Computed values

formula, space group, case, theory, remark, result
rock salt ZrN, -, at 10 GPa, SCAN, -, mean density of states in a window of roughly ±0.2 eV centred on EF 0.313 states/eV per atom; mean magnitude of the group velocity on the Fermi surface 10.70 10⁵ m/s
TiOBr, -, sheet, WC, -, mean density of states in a window of roughly ±0.2 eV centred on EF 0.511 states/eV per atom
AlB2-type NbB2, P6/mmm, -1% uniaxial strain along [0001], LDA, -, mean density of states in a window of roughly ±0.2 eV centred on EF 0.329 states/eV per atom; mean magnitude of the group velocity on the Fermi surface 8.320 10⁵ m/s
N1 W1, P63mc, +4.5% shear strain between [0001] and [1-100], SCAN, -, mean density of states in a window of roughly ±0.2 eV centred on EF 0.640 states/eV per atom; mean magnitude of the group velocity on the Fermi surface 4.047 10⁵ m/s; strain energy Es 4.439 meV/atom; shear component of the stress tensor 2.730 GPa
InGa3N3As, P3m1, -, PBE, -, mean density of states in a window of roughly ±0.2 eV centred on EF 0.120 states/eV per atom
Nb1 O6 Pb2 Sn1, P4/mmm, -, r2SCAN, -, mean density of states in a window of roughly ±0.2 eV centred on EF 0.316 states/eV per atom
Ni1 Si2 Ta1, Pmn21, -, PBE, -, mean density of states in a window of roughly ±0.2 eV centred on EF 0.542 states/eV per atom
P1 W1, P-6m2, -, rSCAN, -, mean density of states in a window of roughly ±0.2 eV centred on EF 0.372 states/eV per atom; mean magnitude of the group velocity on the Fermi surface 6.927 10⁵ m/s
Al1 Co6 Ta1, P-6m2, -, LDA, -, mean density of states in a window of roughly ±0.2 eV centred on EF 1.431 states/eV per atom; degree of spin polarisation around EF -47.85 %; maximum atom-resolved spin moment 0.995 μB
C1 Mo1 N1 Nb1, Pm, -, PBE, -, mean density of states in a window of roughly ±0.2 eV centred on EF 0.502 states/eV per atom
TaTiWC3, Imm2, -, LDA, -, mean density of states in a window of roughly ±0.2 eV centred on EF 0.355 states/eV per atom
IrNiGeSi, Pmc21, +3.6% uniaxial strain along [001], r2SCAN, -, mean density of states in a window of roughly ±0.2 eV centred on EF 0.348 states/eV per atom; uniaxial stress σ (positive in tension) 6.832 GPa
Co3 Ni2 Pd3, Pmm2, -, LDA, -, mean density of states in a window of roughly ±0.2 eV centred on EF 1.231 states/eV per atom; degree of spin polarisation around EF -74.49 %; maximum atom-resolved spin moment 1.814 μB
Ca1 Pd5, P6/mmm, +0.8% biaxial strain in the (0001) plane, r2SCAN, -, "mean density of states in a window of roughly ±0.2 eV centred on EF 0.838 states/eV per atom; strain energy Es 1.384 meV/atom; average in-plane normal stress (+ tensile, − compressive) 1.574 GPa"
C1 N4 Si3 V2, R-3m, -, LDA, -, mean density of states in a window of roughly ±0.2 eV centred on EF 0.407 states/eV per atom
Bi1 Cu1 Te2, R-3m, -, r2SCAN, -, mean density of states in a window of roughly ±0.2 eV centred on EF 0.259 states/eV per atom; mean magnitude of the group velocity on the Fermi surface 6.105 10⁵ m/s
C3 Hf2 Si1, Cm, on the lattice of Ge2SiC3, PBE, -, mean density of states in a window of roughly ±0.2 eV centred on EF 0.549 states/eV per atom
Ag2 In1 Sb1, I4/mmm, at 4 GPa, PBE, -, mean density of states in a window of roughly ±0.2 eV centred on EF 0.314 states/eV per atom; mean magnitude of the group velocity on the Fermi surface 11.29 10⁵ m/s
Si4 Ta1 Ti1, F222, +3% uniaxial strain along [100], AM05, -, mean density of states in a window of roughly ±0.2 eV centred on EF 0.252 states/eV per atom
Al6 Ge1 Si1, P-6m2, +1.5% uniaxial strain along [1-100], PBE, "doubtful: the k-mesh, or the interpolation on it, may be too coarse", mean density of states in a window of roughly ±0.2 eV centred on EF 0.455 states/eV per atom
Ba2BiNbO6, P4/mmm, -, LDA, -, mean density of states in a window of roughly ±0.2 eV centred on EF 0.140 states/eV per atom
K2CoTiO4, Pmm2, at 8 GPa, PBEsol, doubtful, mean density of states in a window of roughly ±0.2 eV centred on EF 0.161 states/eV per atom; degree of spin polarisation around EF -0.47 %; maximum atom-resolved spin moment 0.249 μB
Al1 Mn2 Zn1, P4/mmm, -1.6% uniaxial strain along [001], PBE, -, mean density of states in a window of roughly ±0.2 eV centred on EF 0.686 states/eV per atom; mean magnitude of the group velocity on the Fermi surface 3.613 10⁵ m/s; degree of spin polarisation around EF -49.21 %; maximum atom-resolved spin moment 2.537 μB
Al6 Mo1 Ti1, P4/mmm, -, PBEsol, -, mean density of states in a window of roughly ±0.2 eV centred on EF 0.355 states/eV per atom
B1 In1 P2, R3m, -3.6% biaxial strain in the (0001) plane, PBE, -, "mean density of states in a window of roughly ±0.2 eV centred on EF 0.217 states/eV per atom; mean magnitude of the group velocity on the Fermi surface 4.437 10⁵ m/s; strain energy Es 21.63 meV/atom; average in-plane normal stress (+ tensile, − compressive) -4.606 GPa"
N2 Ta1 W1, P3m1, -1% uniaxial strain along [0001], r2SCAN, -, mean density of states in a window of roughly ±0.2 eV centred on EF 0.695 states/eV per atom; mean magnitude of the group velocity on the Fermi surface 2.909 10⁵ m/s; strain energy Es 1.111 meV/atom; uniaxial stress σ (positive in tension) -3.079 GPa
Ga3Al, I4/mmm, -, PBEsol, -, mean density of states in a window of roughly ±0.2 eV centred on EF 0.416 states/eV per atom; mean magnitude of the group velocity on the Fermi surface 14.10 10⁵ m/s
N2 W1 Zr1, Imm2, -, AM05, doubtful, mean density of states in a window of roughly ±0.2 eV centred on EF 0.047 states/eV per atom
SrPb, Cmcm, -, r2SCAN, -, mean density of states in a window of roughly ±0.2 eV centred on EF 0.359 states/eV per atom; mean magnitude of the group velocity on the Fermi surface 5.146 10⁵ m/s
Ge1 Ir1, Pnma, "+1% biaxial strain in the (001) plane, other dimensions held", PBEsol, -, "mean density of states in a window of roughly ±0.2 eV centred on EF 0.561 states/eV per atom; strain energy Es 3.961 meV/atom; average in-plane normal stress (+ tensile, − compressive) 4.382 GPa"
C2 Nb1 Ta1, R-3m, -, PBEsol, -, mean density of states in a window of roughly ±0.2 eV centred on EF 0.335 states/eV per atom; mean magnitude of the group velocity on the Fermi surface 7.526 10⁵ m/s
Hf1 Ta1, Cmmm, -, PBEsol, -, mean density of states in a window of roughly ±0.2 eV centred on EF 1.598 states/eV per atom; mean magnitude of the group velocity on the Fermi surface 4.277 10⁵ m/s